Simulation summary

At the r²SCAN+rVV10//rev-vdW-DF2 level, Ru(tmm) adsorbed on Ru/Si-terminated CsCl-type RuSi(110) (tmm: trimethylenemethane) (remark: the same calculation in rev-vdW-DF2 missed its lab check) shows a formation energy relative to Ru(s), CH4(g) and H2(g) of 4.80 eV.
At the r²SCAN + Boltzmann transport with electron-phonon scattering level, Pd2In3 [P-3m1] (remark: this method missed its lab check) shows a phonon-limited electrical resistivity along a at 295 K of 7.69 micro-ohm cm, an electrical resistivity due to phonon scattering at 295 K, current along c of 11.8 micro-ohm cm, a phonon-limited resistivity 3/Tr(σ) at 295 K of 8.69 micro-ohm cm and a carrier mean free path of the electrons at 295 K, as the ρλ product over the electron-phonon resistivity of 17.0 nm.
According to r²SCAN+rVV10, the reaction [C6H13S]* + Ru(EtCp)2 → EtCp* + [C6H13S]Ru(EtCp) (Ru(EtCp)2 = bis(ethylcyclopentadienyl)ruthenium) at a full inhibitor layer of hexanethiol (bound by HexSH → C6H13S* + ½ H2; 5.6 per nm²), less one molecule per cell, on bare TiN(100) surface (1.78 nm² periodic slab model) (remark: not checked against measurements; from a constrained structure, not a true saddle) has an ETS − E(separated reactants) of 5.38 eV and a barrier height measured from the adsorbed state of 6.09 eV.
According to r2SCAN, an In atom (bonded to 6 O; 3.74 Å from the defect) at an O vacancy (charge +2; the missing O was bonded to 3 In and 1 Zn; nearest metals In at 2.1 Å, Zn at 2.1 Å, In at 2.3 Å, In at 2.7 Å and In at 3.3 Å) in amorphous In-Ga-Zn oxide (In:Ga:Zn = 2:1:2) (remark: not checked against measurements; a learned potential made the glass; without the cell's charged background, about 0.2 eV higher per unit of positive charge; with the core hole its sign may differ) has an initial-state In 1s core-level shift (CLS) from the mean In binding energy in the defect-free film of 0.13 eV and an In 1s BE shift (initial state only, same atom, defective minus pristine) of 0.20 eV.